{"formula": "Si2N2O (disilicon dinitride oxide)", "sg": "Cmc21", "case": "Fe_Si, total magnetic moment 3 μB for q = +1 and 4 μB for q = 0", "xc": "r2SCAN", "remark": "the spin is unsure; such values missed their lab check", "effective phonon energy (charge +1, along the +1/0 configuration coordinate) [meV]": 47, "relaxation energy (charge 0, from the geometry of charge +1) [eV]": 0.72, "Huang Rhys factor (charge 0, from the geometry of charge +1)": 11, "effective phonon energy (charge 0, along the +1/0 configuration coordinate) [meV]": 53, "emission width at 0 K (electron capture at charge +1) [eV]": 0.58}
{"formula": "baddeleyite (zirconium dioxide)", "case": "La_Zr, total magnetic moment 3 μB for q = +2 and 2 μB for q = +1", "xc": "HISS", "remark": "the same atoms are lower as another defect; such values missed their lab check", "effective phonon energy (charge +2, along the +2/+1 configuration coordinate) [meV]": 34, "relaxation energy (charge +1, from the geometry of charge +2) [eV]": 1.48, "Huang Rhys factor (charge +1, from the geometry of charge +2)": 37, "effective phonon energy (charge +1, along the +2/+1 configuration coordinate) [meV]": 36, "emission width at 0 K (electron capture at charge +2) [eV]": 0.59}
{"formula": "alpha-gallium(III) nitride", "case": "B_Ga–Be_Ga pair, total magnetic moment 1 μB for q = 0 and 0 μB for q = -1", "xc": "HSE06", "remark": "the pair isn't bound at some charges; such values missed their lab check", "effective phonon energy (charge 0, along the 0/-1 configuration coordinate) [meV]": 40, "relaxation energy (charge -1, from the geometry of charge 0) [eV]": 1.03, "Huang Rhys factor (charge -1, from the geometry of charge 0)": 24, "effective phonon energy (charge -1, along the 0/-1 configuration coordinate) [meV]": 40, "emission width at 0 K (electron capture at charge 0) [eV]": 0.43}